DFT results

formula & system & method & remark & transition-state energy relative to that on the clean surface, both referenced to the gas phase [eV] \\
\hline
reaction CH$_3$CH(CH$_3$)OH* → CH$_3$C(CH$_3$)OH* + H* on Ru(0001) precovered with 2.9 TMM per nm² & 1.02 nm² cell, tmm: trimethylenemethane & r2SCAN+rVV10//rev-vdW-DF2 & the same calculation in rev-vdW-DF2 missed its lab check on clean surfaces' barriers; it binds differently on the clean surface & 1.05 \\
the reaction NiCp(NO)* → Ni(cyclo[CCHCHCHCH])(NO)* + H* on Si-terminated NiSi2(111) precovered with 5.2 CH3 per nm² & 1.15 nm² cell & rev-vdW-DF2 & this method missed its lab check on clean surfaces' barriers; it binds differently on the clean surface & 0.74 \\
the reaction AlH(CH3)2* → Al(CH3)2* + H* on Al-terminated θ-CuAl2(001) precovered with 2.2 Me-amd per nm² & 1.83 nm² cell, Me-amd: N,N'-dimethylacetamidinate & optB88-vdW//rev-vdW-DF2 & the same calculation in rev-vdW-DF2 missed its lab check on clean surfaces' barriers; the layer has a lower arrangement that the search missed; the clean surface's cell may differ in width & -0.45 \\
reaction Mo(CH2CHCH2)Cp(CO)2* → Mo(cyclo[CCHCHCHCH])(CH2CHCH2)(CO)2* + H* on Mo(321) precovered with 10.8 H per nm² & lateral cell area: 1.67 nm² & r2SCAN+rVV10//rev-vdW-DF2 & the same calculation in rev-vdW-DF2 missed its lab check on clean surfaces' barriers; the barrier may be too high, as the path starts above the reactants' lowest state; the barrier may be too low, as DFT didn't follow the whole path; the clean surface was searched harder than the layer & 2.87 \\